Q: What does r2SCAN+rVV10 give for SnSF2 in #119?
A: The atomic volume is 18.4 Å³ per atom.

Task: estimate the r2SCAN meta-GGA result for the gallium boride Ga6B in #12.
Answer: atomic volume 18.5 Å³ per atom